First-principles data

monoclinic AlZnCsP<sub>2</sub> (C2/m)
functional: GGA-PBEsol
remark: without LO-TO splitting
highest zone-center phonon: 421 cm-1

C2H5N3O3 (Cc)
functional: evGW0@r2SCAN
calculated smallest direct gap: 6.846 eV

Ag2Ge3 (P63/mmc)
functional: HSEsol
remark: doubtful: it relaxed to a cell whose proportions differ from the given one's by over 8%
density of states within about 0.2 eV of the Fermi level: 0.401 states/eV per atom

Ti6C3N (C2)
functional: r²SCAN
density of states within about 0.2 eV of the Fermi level: 0.472 states/eV per atom

tetragonal RuPrBa<sub>2</sub>O<sub>6</sub> (P4/mmm), +3% axial strain in the [100] direction
functional: PBEsol+DMFT
largest lasting moment of a d shell in the paramagnet: 2.216 μB
largest instantaneous moment of a d shell: 2.561 μB

orthorhombic Ga<sub>4</sub>Ag<sub>3</sub>PdSrBa (I2<sub>1</sub>2<sub>1</sub>2<sub>1</sub>)
functional: GGA-PBEsol
volume: 21.5 Å³/atom

rhombohedral Ga<sub>2</sub>SeTe<sub>2</sub> (R-3m)
functional: DFT-LDA
elastic constant C33: 50.01 GPa
elastic constant C44: 11.25 GPa
Poisson's ratio (Hill average): 0.366

tetragonal AgCu<sub>2</sub>Pd (P4/mmm)
functional: HSE12s
elastic Debye temperature: 267.0 K